{"compound": "monoclinic YSc2In2N5", "space_group": "Cm", "system": "+1.5% (001) biaxial strain", "method": "rMS-RPBEl", "calculated energy band gap [eV]": 1.46}
{"compound": "tetragonal PtIr2CuAl4", "space_group": "P4mm", "method": "PET-OMat-S (machine-learned potential)", "lowest q = 0 optical phonon frequency ν_opt (minus sign if imaginary) [cm-1]": 58.23}
{"compound": "Sn2S3", "space_group": "C2/m", "method": "rVV10", "remark": "doubtful: it relaxed to a cell whose proportions differ from the given one's by over 8%", "lowest q = 0 optical phonon frequency ν_opt (minus sign if imaginary) [cm-1]": 25.84}
{"compound": "trigonal BaCaAg2As2", "space_group": "P-3m1", "system": "+2% (11-20) biaxial strain", "method": "HSE06", "calculated Eg^dir [eV]": 0.310, "strain energy per atom [meV per atom]": 5.979, "avg. in-plane stress (+ = tension) [GPa]": 1.848}